Calculations on a surface W atom (bonded to 2 O and 10 W, and to O of the adsorbate; 1.1 Å below the adsorbate-free surface's top heavy atom) beside reacted HCOOH (split into CH2O (on W) and O (on W)) on W(110) surface with a 1/2 ML (2×1) oxygen overlayer in threefold sites (θ = 0.88 nm⁻²) with PBEsol ΔSCF on r²SCAN+rVV10 geometries (remark: its lab check passed, but had no case like this; other products may be lower) yield a core-level W 4f7/2 binding energy (from the Fermi level, calibrated to one measured line) of 32.01 eV and a core-level W 4f7/2 binding-energy shift (relative to the substrate's own line) of 0.62 eV.